- CaSc2Se4 in Fd-3m: r2SCAN+rVV10 shortest Sc–Se bond length 2.72 Å, shortest Ca–Se bond length 2.76 Å
- LaAgTiO4 in P4/nmm: r2SCAN shortest Ti–O bond length 1.77 Å, shortest Ag–O bond length 2.32 Å, shortest La–O bond length 2.39 Å
- Mn2Fe in I4/mmm: r2SCAN d_NN(Fe–Fe) 2.67 Å, d_NN(Mn–Mn) 2.67 Å
- RbMo2O2F9 in P2/c: r2SCAN+rVV10 shortest Mo–O bond length 1.66 Å, shortest Mo–F bond length 1.86 Å, shortest Rb–F bond length 2.86 Å